Simulation summary

Formula, Space group, System, Theory, Remark, Result
YIn₄N₅, "Immm, No. 71", -, r2SCAN+rVV10, -, hole mass (harmonic mean over directions) 0.535 m_e
WSe3, P4/ncc, -, PBE+D3(BJ), -, hole mass (harmonic mean over directions) 0.571 m_e
NaBaTiBiO₆, "F4̄3m, No. 216", -, PBE+U, doubtful, hole mass (harmonic mean over directions) 1.318 m_e
InSe, -, freestanding sheet, PBE, -, hole mass (harmonic mean over directions) 3.441 m_e
GaAlAs2, Cm, +1.6% uniaxial strain along [100], PBEsol, -, "hole mass (harmonic mean over directions) 0.148 m_e; energy relative to the unstrained cell 2.149 meV/atom; uniaxial stress, positive in tension 1.909 GPa"
Cd2SnSiO6, R3, -2.4% biaxial strain in the (10-10) plane, AM05, doubtful, hole mass (harmonic mean over directions) 2.048 m_e
CsRbAgInF₆, "F4̄3m, No. 216", -, PBEsol, doubtful, hole mass (harmonic mean over directions) 1.929 m_e
Cd5HgS6, P3m1, -, r2SCAN, -, hole mass (harmonic mean over directions) 0.373 m_e
W3MoO12, I4mm, -2.4% uniaxial strain along [110], PBEsol, doubtful, hole mass (harmonic mean over directions) 1.617 m_e
BaB₂S₄, "Cc, No. 9", -, PBEsol, doubtful, hole mass (harmonic mean over directions) 1.416 m_e
ordered W₀.₂₅Mo₀.₇₅SSe, "P3m1, No. 156", under biaxial strain of -1% in the (0001) plane, r2SCAN+D3(BJ), -, "hole mass (harmonic mean over directions) 1.050 m_e; energy relative to the unstrained cell 3.321 meV/atom; mean in-plane stress, positive in tension -2.693 GPa"
YAgSTe, "Pmm2, No. 25", under biaxial strain of +1% in the (001) plane, r2SCAN, -, "hole mass (harmonic mean over directions) 0.656 m_e; energy relative to the unstrained cell 1.477 meV/atom; mean in-plane stress, positive in tension 0.938 GPa"